Simulation summary

Task: estimate the r2SCAN result for La5Tl3 (P4/ncc).
Answer: volume 33 Å³/atom

Task: estimate the r²SCAN+rVV10 result for Ga2La3Se7 (P3, No. 143).
Answer: bulk modulus 52 GPa

Task: estimate the r2SCAN result for the (1 1 0) facet of PdZn2O4 (P4_122, No. 91).
Answer: surface energy 1.4 J/m2

Task: estimate the HSE06 result for OsSn16Ti7O48 (Cmmm, No. 65).
Answer: energy of formation -2.1 eV/atom

Task: estimate the PBEsol result for SnPdSc (F-43m, No. 216).
Answer: computed band gap 0.0 eV

Task: estimate the r2SCAN result for the (0 0 1) facet of Al2Ni10Y5 (Cm, No. 8) (nonmagnetic calculation).
Answer: surface energy 1.7 J/m2

Q: What does HSE06 give for Zn3Li4S5 (I-4m2, No. 119)?
A: The computed least direct gap is 3.44 eV.

Task: estimate the r²SCAN+rVV10 result for CdP2 (cadmium diphosphide) (Pna2_1, No. 33).
Answer: density 4.18 g/cm³, energy above competing phases -29 meV/atom and cohesive energy 2.98 eV/atom
In the lab, it shows a density of 4.19 g/cm³ (α, single crystal, directly measured density).

Q: What does r2SCAN give for Al2Mg15LiTe18 (P-1, No. 2)?
A: The bulk modulus is 28 GPa.

Q: What does HSE06 give for Hf2B2O7 (P21/m)?
A: The computed least direct gap is 6.67 eV, the density is 7.58 g/cm³ and the energy above competing phases is 12 meV/atom.

Q: What does HSE06 give for Sb2SiO5 (C2/c, No. 15)?
A: The computed band gap is 4.6 eV.

Task: estimate the r2SCAN result for RuPt2 (P-3m1).
Answer: energy of formation 0.0 eV/atom

Q: What does r2SCAN give for the (01-12) facet of TaMg2BiO6 (R3, No. 146)?
A: The surface energy is 1.0 J/m2.

Q: What does r2SCAN give for Sc15As8 (P-4m2)?
A: The net moment is 0.0 μB/atom.

Q: What does HSE06 give for Al5O10As (Pmn2_1, No. 31)?
A: The computed band gap is 5.7 eV.

Q: What does r²SCAN+rVV10 give for MoTiZnBi2O9 (Cm, No. 8)?
A: The net moment is 0.0 μB/atom.

Task: estimate the r²SCAN+rVV10 result for Ba3SiO (C2/c).
Answer: volume 36 Å³/atom

Task: estimate the r²SCAN+rVV10 result for Al4PS2Br5 (Cmc2_1, No. 36).
Answer: net moment 0.0 μB/atom

Q: What does r2SCAN give for Hg2Mg2Ag3Tl5Na2S14 (C222, No. 21)?
A: The energy above competing phases is 30 meV/atom.

Q: What does r2SCAN give for Rh3Mn4Te4 (P-43m, No. 215)?
A: The net moment is 1.6 μB/atom.

Task: estimate the r²SCAN+rVV10 result for Na2Sn(OH)6 (sodium hexahydroxostannate) (R-3, No. 148).
Answer: volume 9 Å³/atom

Task: estimate the r²SCAN+rVV10 result for the (0 1 1) facet of ZnLi2Se2 (Pmm2, No. 25) (remark: may be polar).
Answer: surface energy 0.5 J/m2

Q: What does r2SCAN give for the (4 1 0) facet of TiSi (titanium monosilicide) (Pnma, No. 62)?
A: The surface energy is 1.6 J/m2.

Task: estimate the r2SCAN result for HgMo7Si14N28 (P-6m2).
Answer: net moment 0.0 μB/atom